Computed values

1. ZrSnO4 [#164], phosphorus substitutional on oxygen (P_O) (next to 3 Sn), 1 out of 16: r2SCAN+rVV10 calculated max. energy gap near EF 1.702 eV, calculated energy gap between occupied and unoccupied states 0.000 eV
2. pyrite-type PtP2 [Pa-3], neutral Li interstitial, 24-atom cell: DFT-PBE calculated max. energy gap near EF 1.128 eV, calculated energy gap between occupied and unoccupied states 0.000 eV
3. Ga4Te2SeS [#156], neutral sulfur-on-tellurium antisite defect (S_Te) (site 2 of 2), 32 atoms/cell: HSE06@PBE calculated max. energy gap near EF 0.873 eV, calculated energy gap between occupied and unoccupied states 0.873 eV
4. RbNiCl3 [P63/mmc], neutral Ni interstitial, 30-atom cell: DFT-PBE calculated max. energy gap near EF 0.310 eV, calculated energy gap between occupied and unoccupied states 0.070 eV
5. YSc2InN4 [#123]: DFT-PBEsol calculated max. energy gap near EF 0.328 eV, calculated energy gap between occupied and unoccupied states 0.328 eV
6. ScAl3O6 [#8], neutral vacancy on the oxygen sublattice (V_O) (next to 3 Al), 30 atoms/cell: DFT (LDA) calculated max. energy gap near EF 2.671 eV, calculated energy gap between occupied and unoccupied states 2.671 eV
7. InGa2P2As [#44], tin substitutional on arsenic (Sn_As), 1 out of 5: PBE+D3 calculated max. energy gap near EF 0.334 eV, calculated energy gap between occupied and unoccupied states 0.000 eV
8. MgZnSn2O6 [#146], neutral interstitial zinc (Zn_i), 40 atoms/cell: DFT-HSE06 calculated max. energy gap near EF 2.410 eV, calculated energy gap between occupied and unoccupied states 1.239 eV
9. W2SSe3 [#156], antimony substitutional on tungsten (Sb_W) (next to 3 S and 3 Se), 1 out of 8: DFT-PBE calculated max. energy gap near EF 0.281 eV, calculated energy gap between occupied and unoccupied states 0.000 eV
10. Mg3Zn5Te8 [#25]: HSEsol calculated max. energy gap near EF 2.224 eV, calculated energy gap between occupied and unoccupied states 2.224 eV
11. Zn5SeTe4 [#160], silver substitutional on zinc (Ag_Zn) (site 1 of 5), 1 out of 20: DFT-PBEsol (remark: doubtful: the moment doesn't fit the electron count, so bands are partly filled on this k-mesh) calculated max. energy gap near EF 0.416 eV, calculated energy gap between occupied and unoccupied states 0.000 eV
12. Y2Sc3N5 [#12], hafnium substitutional on scandium (Hf_Sc) (site 1 of 2), 1 out of 9: r2SCAN+rVV10 calculated max. energy gap near EF 0.390 eV, calculated energy gap between occupied and unoccupied states 0.000 eV
13. GeBi2Sb2Te7 [#156], sulfur substitutional on tellurium (S_Te) (site 5 of 7), 1 out of 21: r2SCAN+rVV10 calculated max. energy gap near EF 0.354 eV, calculated energy gap between occupied and unoccupied states 0.354 eV
14. Na5MgAg2O4 [#1], middle dopant–dopant configuration: DFT-r2SCAN calculated max. energy gap near EF 1.440 eV, calculated energy gap between occupied and unoccupied states 1.440 eV
15. SnC [#186]: DFT-PBEsol calculated max. energy gap near EF 0.869 eV, calculated energy gap between occupied and unoccupied states 0.869 eV
16. TiSiO4 [#3], neutral vacancy on the titanium sublattice (V_Ti) (site 2 of 3), 36 atoms/cell: DFT-HSE06 calculated max. energy gap near EF 1.367 eV, calculated energy gap between occupied and unoccupied states 0.783 eV, total magnetic moment per cell 2 μB, largest local spin magnetic moment μ_spin 0.408 μB
17. CsLaAsCl [#160], bromine substitutional on chlorine (Br_Cl), 1 out of 7: HSE06@PBE calculated max. energy gap near EF 2.571 eV, calculated energy gap between occupied and unoccupied states 2.571 eV
18. SnGe2SeTe2 [#156], neutral vacancy on the tellurium sublattice (V_Te) (6-fold site), 24 atoms/cell: DFT-HSE06 calculated max. energy gap near EF 0.526 eV, calculated energy gap between occupied and unoccupied states 0.526 eV
19. Mg2STe [#8], bismuth substitutional on tellurium (Bi_Te), (11-20) biaxial strain ε∥ = +2.4% (ordered-cell indexing), 1 of 8 sublattice sites: PBE0@PBE (remark: doubtful) calculated max. energy gap near EF 1.541 eV, calculated energy gap between occupied and unoccupied states 1.541 eV
20. InAl5As6 [#8]: DFT-r2SCAN calculated max. energy gap near EF 1.937 eV, calculated energy gap between occupied and unoccupied states 1.937 eV
21. MgZn4Se3Te2 [Cm], As substituting for Se (next to 4 Zn), 11.1% As: r2SCAN+D4 calculated max. energy gap near EF 1.813 eV, calculated energy gap between occupied and unoccupied states 0.000 eV
22. Li3Bi [#194], neutral vacancy on the bismuth sublattice (V_Bi), 24 atoms/cell: DFT-PBEsol (remark: doubtful: the moment doesn't fit the electron count, so bands are partly filled on this k-mesh) calculated max. energy gap near EF 0.399 eV, calculated energy gap between occupied and unoccupied states 0.000 eV [expt.: undoped Li3Bi (Fm-3m): band gap = 0.7 eV (thermal gap)]
23. In3AlN4 [#6], neutral aluminum-on-indium antisite defect (Al_In) (site 2 of 3), 32 atoms/cell: PBE0@PBE calculated max. energy gap near EF 2.167 eV, calculated energy gap between occupied and unoccupied states 2.167 eV
24. Pb2CdS2Se [#156], neutral selenium-on-sulfur antisite defect (Se_S) (next to 3 Cd and 3 Pb), 24 atoms/cell: DFT-HSE06 calculated max. energy gap near EF 1.210 eV, calculated energy gap between occupied and unoccupied states 1.210 eV